DFT results

Formula, Case, Method, Remark, Activation barrier from the adsorbed reactant [eV], Energy of the transition state relative to the gas-phase reactant [eV]
the reaction Ru(acac)2(CO)2* → Ru(acac)(CO)2* + acac* on Ru(10-15), acac: acetylacetonate, r2SCAN+rVV10//rev-vdW-DF2, the same calculation in rev-vdW-DF2 missed its lab check; DFT didn't follow the whole path, 0.03, -4.15